CaZn [P4/mmm] | DFT-r2SCAN (remark: doubtful) | ΔE relative to Cmcm: 23.06 meV atom⁻¹